Simulation summary

formula; space group; case; theory; remark; result
ZrNb₂N(101); P4/nmm, No. 129; slab thickness = 9.4 Å; HSE06; -; calculated band gap 0.00 eV
ordered Ta₀.₈₁₂₅Nb₀.₁₈₇₅; Amm2, No. 38; neutral Ta vacancy (V(Ta)) (site 3 of 7), 32-site supercell; MS0; doubtful; N(E) within ~0.4 eV of EF 1.200 states/eV per atom
discandium trisulfide; -; two-dimensional (2D) nanosheet; TASK; -; electron affinity (EA) 4.64 eV
Ca₃Mg₄Y₂; -; (0001) thin film, around 10 Å in thickness, indices relative to the ordered structure's axes; r2SCAN; -; electron work function 2.59 eV
ScZr2Ni2; P4/mbm; (100) surface, 3.6 Å film; r2SCAN; -; specific surface energy 1.90 J m⁻²
Cs4SnPb3Br12; I4/m; -; MACE-MPA-0 (machine-learned potential); -; "transverse sound velocity vt of the polycrystalline aggregate 1.282 km/s; elastic Debye temperature θD 123.0 K"
W₂IrRh(100); I4/mmm, No. 139; slab thickness = 9.7 Å; rMS-RPBEl; doubtful: it includes the strain energy of another functional's geometry; specific surface energy 3.54 J m⁻²
hexagonal-diamond Ge; P63/mmc; -; LC-ωPBE; doubtful; "calculated maximum bandgap in the neighbourhood of the Fermi energy 4.397 eV; calculated highest occupied to lowest unoccupied eigenvalue gap 4.397 eV"
LaCoAl(100); Pbcm, No. 57; slab thickness = 16.7 Å; PBEsol; -; specific surface energy 0.78 J m⁻²
Rb₂LiAs(010); Cmcm, No. 63; slab thickness = 20.5 Å; r2SCAN; doubtful: it includes the strain energy of another functional's geometry; specific surface energy 0.59 J m⁻²
Mg2Zn3Se4Te; R3m; -; HSE06; -; cell volume per atom 25.7 Å^3/atom
Hf₃Pt₂PdZnIn₂(010); Amm2, No. 38; slab thickness = 12.9 Å; HSE06; -; electron work function 4.28 eV